Computed values

We ran DD-PBE0 on HSE06 geometries on interstitial O complexed with interstitial O in baddeleyite (zirconia) (charge +1, spin 1/2, about C1 symmetry, nucleus: Zr with 8 O at 2.05 to 2.83 Å, 2.83 Å from the atom with the most spin) (remark: the isotropic part is numerically unsure by about 3 MHz; the isotropic part lacks core polarization) and found that its isotropic ⁹¹Zr HFCC is -4.99 MHz.